Simulation summary

formula, space group, system, functional, remark, result
C20H8N2S4, "P21, #4", at p = 6 GPa, HSE12, -, effective mass of electrons 4.84 m₀
LaCu4Sn2, "I4/mcm, #140", -, PBEsol, without LO-TO splitting, ω_max(Γ) 232 cm⁻¹
Mo8Ir, "I4/mmm, #139", -, PBEsol, -, volume 15.3 Å³/atom
Hf4Fe3Ir, "P4/mmm, #123", -, r²SCAN, -, net magnetization 0.15 μB/atom